Computed values

| formula | symmetry | theory | result | observed |
|---|---|---|---|---|
| BiCaO6Sb | P312 | r²SCAN | electron DOS mass 0.46 m₀; electron effective mass in the lightest direction 0.43 m₀; maximum directional electron effective mass 0.60 m₀; vertical energy gap from the conduction band edge to the next band up 3.43 eV; hole DOS mass 8.04 m₀; m_h* along the lightest direction 2.57 m₀ | - |
| ClSe2Tl5 | P4/ncc | r2SCAN+rVV10 | electron DOS mass 0.43 m₀; electron effective mass in the lightest direction 0.30 m₀; maximum directional electron effective mass 0.48 m₀; vertical energy gap from the conduction band edge to the next band up 0.24 eV; hole DOS mass 0.26 m₀; m_h* along the lightest direction 0.16 m₀ | - |
| CaGe2MgN4 | I-4 | r²SCAN | electron DOS mass 0.26 m₀; electron effective mass in the lightest direction 0.26 m₀; maximum directional electron effective mass 0.27 m₀; vertical energy gap from the conduction band edge to the next band up 1.63 eV; hole DOS mass 2.43 m₀; m_h* along the lightest direction 0.76 m₀ | - |
| LiSrAs (lithium strontium arsenide) | Pnma | r²SCAN | electron DOS mass 0.65 m₀; electron effective mass in the lightest direction 0.23 m₀; maximum directional electron effective mass 1.32 m₀; vertical energy gap from the conduction band edge to the next band up 0.50 eV; hole DOS mass 0.57 m₀; m_h* along the lightest direction 0.29 m₀ | - |
| GaSe (gallium selenide) | C2/m | r2SCAN+rVV10 | electron DOS mass 0.25 m₀; electron effective mass in the lightest direction 0.18 m₀; maximum directional electron effective mass 0.40 m₀; vertical energy gap from the conduction band edge to the next band up 0.53 eV; hole DOS mass 1.39 m₀; m_h* along the lightest direction 0.35 m₀ | GaSe (hexagonal, P63/mmc): electron mass 1.6 m_e (along c); GaSe (phase not stated): hole mass 0.5 m_e (density-of-states, approximate value, p-type, Hall constant) |
| alpha-AlCl4Cu | - | r²SCAN | electron DOS mass 0.41 m₀; r2SCAN conduction-band effective mass in the lightest direction 0.40 m₀; maximum directional electron effective mass 0.43 m₀; vertical energy gap from the conduction band edge to the next band up 1.37 eV; hole DOS mass 8.39 m₀; m_h* along the lightest direction 11.26 m₀ | - |
| N2S3Sc4 | C2/m | r2SCAN+rVV10 | electron DOS mass 2.78 m₀; electron effective mass in the lightest direction 0.50 m₀; maximum directional electron effective mass 15.46 m₀; vertical energy gap from the conduction band edge to the next band up 1.21 eV; hole DOS mass 1.12 m₀; m_h* along the lightest direction 0.32 m₀ | - |
| PbLuCuS3 (lead lutetium copper sulfide) | Cmcm | r²SCAN | electron DOS mass 1.824 m₀; electron effective mass in the lightest direction 0.43 m₀; maximum directional electron effective mass 0.906 m₀; vertical energy gap from the conduction band edge to the next band up 0.50 eV; hole DOS mass 3.076 m₀; m_h* along the lightest direction 1.155 m₀ | - |